GGA-PBEsol predicts that diffusion of the pair of substitutional C and a vacancy on Si sites along the (211) twin boundary in C11b WSi2 (remark: not checked against measurements) has a segregation energy of the defect from the WSi$_2$ lattice interior (negative = trapped at the boundary) of -1.29 eV.